Simulation summary

When amorphous Ti89Ta11 oxide is calculated with r2SCAN+rVV10 (remark: a learned potential made the glass), the volumetric mass density is 4.495 g/cm^3, the Young's modulus of elasticity is 120 GPa, the mean number of nearest neighbours around a cation is 5.65, the avg. bond length is 1.944 Å and the energy of formation ΔE_f is -3.25 eV atom⁻¹.
When amorphous MoWAlN (atomic ratio Mo:W:Al:N = 44:12:7:37) is calculated with r²SCAN (remark: a learned potential made the glass), the volumetric mass density is 9.465 g/cm^3, the average coordination number Z is 9.27, the avg. bond length is 2.584 Å and the energy of formation ΔE_f is -0.167 eV atom⁻¹.
When amorphous Nb51Ti49 oxide is calculated with r2SCAN+rVV10 (remark: a learned potential made the glass), the volumetric mass density is 4.252 g/cm^3, the Young's modulus of elasticity is 91.7 GPa, the mean number of nearest neighbours around a cation is 5.59, the avg. bond length is 1.945 Å and the energy of formation ΔE_f is -3.04 eV atom⁻¹.
When amorphous Zn₂₂Ga₉.₇Si₅.₅Sn₅.₁O₅₇.₇ is calculated with r2SCAN+rVV10 (remark: a learned potential made the glass), the volumetric mass density is 5.225 g/cm^3, the Young's modulus of elasticity is 101 GPa, the mean number of nearest neighbours around a cation is 4.53, the avg. bond length is 1.943 Å and the energy of formation ΔE_f is -1.92 eV atom⁻¹.
We ran r2SCAN+rVV10 on amorphous Si₂₇.₈Sr₅.₇Al₂.₁O₆₄.₄ (remark: a learned potential made the glass) and found that its volumetric mass density is 2.733 g/cm^3, its Young's modulus of elasticity is 66.4 GPa, its mean number of nearest neighbours around a cation is 4.42, its avg. bond length is 1.866 Å and its energy of formation ΔE_f is -3.06 eV atom⁻¹.
When amorphous La₃₄Al₆O₆₀ is calculated with r2SCAN+rVV10 (remark: a learned potential made the glass), the volumetric mass density is 5.851 g/cm^3, the Young's modulus of elasticity is 77.8 GPa, the mean number of nearest neighbours around a cation is 6.07, the avg. bond length is 2.393 Å and the energy of formation ΔE_f is -3.60 eV atom⁻¹.
We ran r²SCAN on amorphous Fe43B30Co22Ta5 (remark: a learned potential made the glass) and found that its volumetric mass density is 8.280 g/cm^3, its average coordination number Z is 11.9, its avg. bond length is 2.411 Å and its energy of formation ΔE_f is -0.0521 eV atom⁻¹.
When amorphous CoFeP (atomic ratio Co:Fe:P = 68:8:24) is calculated with r²SCAN (remark: a learned potential made the glass), the volumetric mass density is 7.822 g/cm^3, the average coordination number Z is 11.8, the avg. bond length is 2.478 Å and the energy of formation ΔE_f is -0.156 eV atom⁻¹.
When amorphous In₃₁.₂Mg₁₁O₅₇.₈ is calculated with r2SCAN+rVV10 (remark: a learned potential made the glass), the volumetric mass density is 6.153 g/cm^3, the Young's modulus of elasticity is 111 GPa, the mean number of nearest neighbours around a cation is 5.41, the avg. bond length is 2.132 Å and the energy of formation ΔE_f is -2.01 eV atom⁻¹.
When amorphous Hf93Y7 oxide is calculated with r2SCAN+rVV10 (remark: a learned potential made the glass), the volumetric mass density is 9.312 g/cm^3, the Young's modulus of elasticity is 150 GPa, the mean number of nearest neighbours around a cation is 6.53, the avg. bond length is 2.125 Å and the energy of formation ΔE_f is -3.75 eV atom⁻¹.
When amorphous Ge26Ga8Te66 is calculated with r2SCAN+rVV10 (remark: a learned potential made the glass), the volumetric mass density is 5.396 g/cm^3, the Young's modulus of elasticity is 22.7 GPa, the average coordination number Z is 2.78, the avg. bond length is 2.672 Å and the energy of formation ΔE_f is -0.0127 eV atom⁻¹.
When amorphous Hf85Al15 oxynitride with 22% N is calculated with r2SCAN+rVV10 (remark: a learned potential made the glass), the volumetric mass density is 9.012 g/cm^3, the Young's modulus of elasticity is 161 GPa, the mean number of nearest neighbours around a cation is 5.88, the avg. bond length is 2.086 Å and the energy of formation ΔE_f is -3.18 eV atom⁻¹.
When amorphous Ta₁₆Nb₁₂.₆O₇₁.₄ is calculated with r2SCAN+rVV10 (remark: a learned potential made the glass), the volumetric mass density is 5.855 g/cm^3, the Young's modulus of elasticity is 78.6 GPa, the mean number of nearest neighbours around a cation is 5.55, the avg. bond length is 1.958 Å and the energy of formation ΔE_f is -2.94 eV atom⁻¹.
When amorphous GeTeSe (atomic ratio Ge:Te:Se = 17:75:8) is calculated with r2SCAN+rVV10 (remark: a learned potential made the glass), the volumetric mass density is 5.364 g/cm^3, the Young's modulus of elasticity is 19.0 GPa, the average coordination number Z is 2.45, the avg. bond length is 2.691 Å and the energy of formation ΔE_f is 0.0576 eV atom⁻¹.
When amorphous Hf₁₈.₆Lu₁₄.₅Si₄.₁O₅₄.₇N₈.₂ is calculated with r2SCAN+rVV10 (remark: a learned potential made the glass), the volumetric mass density is 8.922 g/cm^3, the Young's modulus of elasticity is 141 GPa, the mean number of nearest neighbours around a cation is 5.94, the avg. bond length is 2.134 Å and the energy of formation ΔE_f is -3.39 eV atom⁻¹.
When amorphous GeTeSe (atomic ratio Ge:Te:Se = 48:13:39) is calculated with r2SCAN+rVV10 (remark: a learned potential made the glass), the volumetric mass density is 4.922 g/cm^3, the Young's modulus of elasticity is 27.8 GPa, the average coordination number Z is 2.97, the avg. bond length is 2.538 Å and the energy of formation ΔE_f is -0.0776 eV atom⁻¹.